Computed values

r²SCAN run on Ga0.938Mo0.062N [P63mc], random alloy finished: mean first-shell distance R for Ga–N pairs = 1.95 angstrom, mean first-shell distance R for Mo–N pairs = 2.10 angstrom
r²SCAN run on Ta5Ge0.75Ga2.25 [I4/mcm], random alloy finished: mean first-shell distance R for Ta–Ge pairs = 2.77 angstrom, mean first-shell distance R for Ta–Ga pairs = 2.78 angstrom, mean first-shell distance R for Ge–Ga pairs = 2.58 angstrom, mean nearest-neighbour Ga–Ga distance = 2.53 angstrom
r²SCAN run on Ti0.25V0.75B2 [#191], random alloy finished: mean first-shell distance R for V–B pairs = 2.31 angstrom, mean first-shell distance R for Ti–B pairs = 2.32 angstrom
r²SCAN run on ScGdO3 [#206], random alloy finished: mean first-shell distance R for Sc–O pairs = 2.16 angstrom, mean first-shell distance R for Gd–O pairs = 2.30 angstrom
r²SCAN run on AlSb0.033N0.967 [#186], random alloy finished: mean first-shell distance R for Al–N pairs = 1.91 angstrom, mean first-shell distance R for Al–Sb pairs = 2.39 angstrom
r²SCAN run on Sc0.25Al0.75F3 [#167], random alloy finished: mean first-shell distance R for Al–F pairs = 1.81 angstrom, mean first-shell distance R for Sc–F pairs = 1.99 angstrom
r²SCAN run on Ag0.508Ir0.492 [#225], random alloy finished: mean nearest-neighbour Ir–Ir distance = 2.73 angstrom, mean first-shell distance R for Ir–Ag pairs = 2.85 angstrom, mean nearest-neighbour Ag–Ag distance = 2.80 angstrom
r²SCAN run on Sr0.25Ba0.75MoO4 [#88], random alloy finished: mean first-shell distance R for Ba–O pairs = 2.75 angstrom, mean first-shell distance R for Sr–O pairs = 2.65 angstrom
r²SCAN run on Sc0.5Al0.5F3 [#167], random alloy finished: mean first-shell distance R for Al–F pairs = 1.82 angstrom, mean first-shell distance R for Sc–F pairs = 2.01 angstrom
r²SCAN run on Ir0.25Ru0.75O2 [#136], random alloy finished: mean first-shell distance R for Ru–O pairs = 1.97 angstrom, mean first-shell distance R for Ir–O pairs = 1.98 angstrom
r2SCAN+U run on Ba2V0.5Fe0.5O4 [#14], random alloy finished: mean first-shell distance R for V–O pairs = 1.71 angstrom, mean first-shell distance R for Fe–O pairs = 1.88 angstrom
r²SCAN run on Rh0.767Ru0.233Al [#221], random alloy finished: mean first-shell distance R for Ru–Al pairs = 2.56 angstrom, mean first-shell distance R for Rh–Al pairs = 2.58 angstrom
r²SCAN run on Co21Ge0.5W1.5B6 [Fm-3m], random alloy finished: mean first-shell distance R for Co–Ge pairs = 2.34 angstrom, mean first-shell distance R for Co–W pairs = 2.38 angstrom
r²SCAN run on Gd2Ti1.75Sn0.25O7 [#227], random alloy finished: mean first-shell distance R for Ti–O pairs = 1.97 angstrom, mean first-shell distance R for Sn–O pairs = 2.05 angstrom
r²SCAN run on Ru0.033Y0.967N [#225], random alloy finished: mean first-shell distance R for Y–N pairs = 2.44 angstrom, mean first-shell distance R for Ru–N pairs = 2.38 angstrom
r2SCAN+U run on Sr3V1.5Ti0.5O7 [#139], random alloy finished: mean first-shell distance R for V–O pairs = 1.94 angstrom, mean first-shell distance R for Ti–O pairs = 1.96 angstrom